With the study of doping limits (r2SCAN, against HSE06's band edges), we obtain for hexagonal PaAu3Mg2O6 (space group P6322, #182) a p-type doping limit above the valence-band top of -1.17 eV and a n-type doping limit below the conduction-band bottom of 1.97 eV.
Calculations on LiCaN (space group Pnma) with the study of doping limits (r2SCAN, against HSE06's band edges) yield a p-type doping limit above the valence-band top of 0.20 eV and a n-type doping limit below the conduction-band bottom of -0.23 eV.
With the study of doping limits (r2SCAN, against HSE06's band edges), we obtain for CsCl-type cesium hydride a p-type doping limit above the valence-band top of 1.85 eV and a n-type doping limit below the conduction-band bottom of 0.78 eV.
Calculations on perovskite CsCaH3 (space group Pm-3m) with the study of doping limits (r2SCAN, against HSE06's band edges) yield a p-type doping limit above the valence-band top of 2.33 eV, a n-type doping limit below the conduction-band bottom of -0.45 eV and a higher doping limit of 2.33 eV.
Calculations on tetragonal SrGeN2 (space group I-42d, #122) with the study of doping limits (r2SCAN, against HSE06's band edges) yield a p-type doping limit above the valence-band top of 0.47 eV, a n-type doping limit below the conduction-band bottom of 1.44 eV and a higher doping limit of 1.44 eV.
With the study of doping limits (r2SCAN+rVV10, against HSE06's band edges), we obtain for tetragonal cesium tetrabromopalladate(II) (space group P4/mmm, #123) a p-type doping limit above the valence-band top of 1.22 eV, a n-type doping limit below the conduction-band bottom of 0.54 eV and a lower doping limit of 0.54 eV.
With the study of doping limits (r2SCAN+rVV10, against HSE06's band edges), we obtain for tetragonal ordered GaSb0.5P0.5 (space group I-42d, #122) a p-type doping limit above the valence-band top of -0.86 eV and a n-type doping limit below the conduction-band bottom of 0.10 eV.
With the study of doping limits (r2SCAN, against HSE06's band edges), we obtain for Ca2H3Br (space group P-3m1) a p-type doping limit above the valence-band top of 1.12 eV, a n-type doping limit below the conduction-band bottom of 0.46 eV and a lower doping limit of 0.46 eV.